Formula; System; Method; Remark; Mean initial-state O 1s binding-energy shift (relative to the same atoms without the defect) [eV]
amorphous mixed oxide of indium, gallium and zinc in the atomic proportions 2:1:2; "11 O atoms (those within 4 Å of the defect) at an O vacancy (charge +2; the missing O was bonded to 2 In and 1 Zn; nearest metals In at 2.2 Å, In at 2.3 Å, Zn at 2.5 Å, Zn at 2.9 Å and Ga at 3.5 Å)"; r2SCAN; "not checked against measurements; a learned potential made the glass; without the cell's charged background, about 0.2 eV higher per unit of positive charge"; 0.48
amorphous mixed oxide of indium, gallium and zinc in the atomic proportions 3:1:1; "11 non-hydroxyl O atoms (those within 4 Å of the defect) at interstitial H (charge +1; as a hydroxyl; nearest metals Zn at 2.3 Å, Zn at 2.5 Å, In at 2.6 Å, In at 2.8 Å and In at 2.8 Å)"; r2SCAN; "not checked against measurements; a learned potential made the glass; includes a lasting rearrangement of the glass; without the cell's charged background, about 0.2 eV higher per unit of positive charge"; -0.02
amorphous mixed oxide of indium, gallium and zinc in the atomic proportions 2:3:1; "15 O atoms (those within 4 Å of the defect) at an O vacancy with one H 2.1 Å away (charge -1; as H on metal; the missing O was bonded to 1 In and 2 Ga; the metals nearest to the vacant site are Ga at 1.6 Å, Ga at 1.6 Å, In at 2.3 Å, Ga at 3.5 Å and Ga at 3.8 Å)"; r2SCAN; "not checked against measurements; a learned potential made the glass; metals trap two of the electrons, and in HSE06 such forms are almost never as stable as charge +1; without the cell's charged background, about 0.2 eV higher per unit of positive charge"; -0.08
amorphous indium-zinc oxide (1:5 In:Zn); "10 non-hydroxyl O atoms (those within 4 Å of the defect) at interstitial H (charge -1; as a hydroxyl; nearest metals Zn at 2.4 Å, Zn at 2.4 Å, Zn at 2.6 Å, Zn at 2.8 Å and In at 2.9 Å)"; r2SCAN; "not checked against measurements; a learned potential made the glass; it may ionize in a larger cell; metals trap two of the electrons, and in HSE06 such forms are almost never as stable as charge +1; without the cell's charged background, about 0.2 eV higher per unit of positive charge"; 0.06